{"formula": "amorphous SiO2 with 4.1 OH per 100 Å² of surface", "case": "tricarbonyl(trimethylenemethane)ruthenium adsorbed on a full inhibitor layer of trimethoxy(phenyl)silane (bound by SiPh(OMe)3 + H* → SiC8H11O2* + CH4O; 2.1 per nm²), 1.45 nm² supercell", "xc": "optB88-vdW//r2SCAN+rVV10", "remark": "not checked against measurements; one patch of a glass that a learned potential made; the slab has a lower form", "E_ads of the molecule (negative = bound) [eV]": -0.84}
{"formula": "amorphous InGaZnO4 (cooled at 270 K/ps)", "case": "O atom (bonded to 1 In, 1 Ga and 1 Zn; 3.19 Å from the defect) at interstitial H (charge +1; as a hydroxyl; nearest metals Ga at 2.5 Å, Zn at 2.5 Å, Ga at 2.7 Å, Ga at 3.4 Å and In at 3.4 Å)", "xc": "HSE06 on r2SCAN geometries", "remark": "such values missed their lab check; a learned potential made the glass", "NQCC C_Q for ¹⁷O [MHz]": 5.50}